Simulation summary

Formula  Space group  Method  Remark  Electron band mass [m_e]
InAl3P3Sb  P3m1  DFT (LDA)  doubtful  0.20